When Ga4AlIn3As8 (space group Pm) is calculated with DFT-r2SCAN (remark: doubtful: it includes the strain energy of another functional's geometry), the ΔE_mix vs. Amm2 In3Ga5As8 and Amm2 In3Al5As8 is 0.585 meV atom⁻¹.